LAK run on orthorhombic ZrN (zirconium(III) nitride) (Cmcm), neutral N vacancy, (10-10) biaxial strain ε = +2.25%, 32-atom cell, Zr-rich limit (remark: doubtful: it includes the strain energy of another functional's geometry) finished: formation enthalpy = 0.0 eV
PBE run on In3NPAs (P3m1), neutral N-on-P antisite (site 2 of 2), 36-atom cell, from the pure elements (remark: doubtful) finished: formation enthalpy = 0.9 eV
SevenNet-0 (machine-learned potential) run on Na2Li2Ba3SrH12 (P-4m2), neutral Li vacancy, 40-atom cell, from the pure elements finished: formation enthalpy = 2.0 eV
PET-MAD-S 1.6 (machine-learned potential) run on Ag2Na2Cl3Br (Pmm2), neutral Cl-on-Br antisite, under +2.4% of biaxial strain in the (001) plane (on the ordered crystal's own axes), 32-atom cell, from the pure elements finished: formation enthalpy = -0.3 eV
r2SCAN run on Sc5Al3N8 (P-6m2), neutral N vacancy (site 2 of 5), 48-atom cell, from the pure elements finished: formation enthalpy = 4.5 eV
r2SCAN run on hexagonal Li3Bi (trilithium bismuthide) (P63/mmc), neutral Li vacancy (9-fold site), lithium-rich, 24 atoms/cell (remark: doubtful: it includes the strain energy of another functional's geometry) finished: formation enthalpy = 1.5 eV
LDA run on triclinic Ge5Si2 (P-1), neutral Ge on the Si site (next to 4 Ge), germanium-rich, 28 atoms/cell (remark: doubtful: it includes the strain energy of another functional's geometry) finished: formation enthalpy = 0.0 eV
PBE run on trigonal B3As2Sb (P3m1), neutral Sb on the As site (site 1 of 2), 24-atom host supercell, chemical potentials taken from the elemental phases (remark: doubtful: it includes the strain energy of another functional's geometry) finished: formation enthalpy = 1.0 eV
LDA run on rhombohedral GaAlO3 (R3), neutral O interstitial, 40-atom host supercell, chemical potentials taken from the elemental phases (remark: doubtful: it includes the strain energy of another functional's geometry) finished: formation enthalpy = 1.7 eV
PBE run on hexagonal ordered Mg0.625Hg0.375 (P63/mcm), neutral Hg on the Mg site (5-fold site), magnesium-rich, 32 atoms/cell finished: formation enthalpy = 0.9 eV
r2SCAN run on hexagonal K6MgO4 (P63mc), neutral K on the Mg site, 44-atom host supercell, chemical potentials taken from the elemental phases finished: formation enthalpy = 5.1 eV
LDA run on rhombohedral MnBi2Te4 (R-3m), neutral Te vacancy (3-fold site), +3% biaxial (0001) strain, 28-atom supercell, elemental reference states (remark: doubtful: it includes the strain energy of another functional's geometry) finished: formation enthalpy = 1.8 eV
SevenNet-0 (machine-learned potential) run on Mg2ZnO3 (P-3m1), neutral Mg vacancy (site 1 of 3), 48-atom cell, from the pure elements finished: formation enthalpy = 6.7 eV
r2SCAN run on cubic ZrNi5 (F-43m), neutral Zr vacancy, zirconium-rich, 24 atoms/cell (remark: doubtful: it includes the strain energy of another functional's geometry) finished: formation enthalpy = 5.6 eV
PET-MAD-S 1.6 (machine-learned potential) run on orthorhombic ordered W0.75Mo0.25Se2 (Pmm2), neutral Se vacancy (site 2 of 4), 24-atom host supercell, chemical potentials taken from the elemental phases (remark: doubtful: it includes the strain energy of another functional's geometry) finished: formation enthalpy = 3.3 eV
SevenNet-l3i5 (machine-learned potential) run on trigonal Cd3SSeTe (P3m1), neutral Te vacancy (site 2 of 2), 36-atom host supercell, chemical potentials taken from the elemental phases finished: formation enthalpy = 2.1 eV
PET-OMAD-S (machine-learned potential) run on Pb2SeTe (P4mm), neutral Pb vacancy (next to 4 Se and 2 Te), 32-atom cell, from the pure elements finished: formation enthalpy = 1.6 eV
MACE-MPA-0 (machine-learned potential) run on tetragonal MgGa2GeN4 (I-4), neutral Ge vacancy, 40-atom host supercell, chemical potentials taken from the elemental phases finished: formation enthalpy = 8.4 eV
r2SCAN+D3(BJ) run on monoclinic Sb6SSe4Te4 (Cm), neutral Sb vacancy (site 1 of 4), 30-atom host supercell, chemical potentials taken from the elemental phases finished: formation enthalpy = 1.4 eV
PBE run on monoclinic GaAl5As6 (Cm), neutral As vacancy (site 4 of 6), 36-atom host supercell, chemical potentials taken from the elemental phases (remark: doubtful) finished: formation enthalpy = 3.3 eV
LDA run on monoclinic Mo4S6TeSe (Cm), neutral Mo vacancy (site 4 of 4), 24-atom host supercell, chemical potentials taken from the elemental phases finished: formation enthalpy = 4.9 eV
SevenNet-0 (machine-learned potential) run on monoclinic YScSi2O7 (C2), neutral O vacancy (site 2 of 4), 33-atom host supercell, chemical potentials taken from the elemental phases finished: formation enthalpy = 6.6 eV
PBEsol run on HfZrH4 (Imma), neutral H vacancy (next to 6 H, 3 Hf and 1 Zr), 24-atom cell, from the pure elements finished: formation enthalpy = 0.9 eV
PET-OMAD-S (machine-learned potential) run on HfTi2N3 (I4/mmm), neutral N interstitial, 30-atom cell, from the pure elements finished: formation enthalpy = 3.0 eV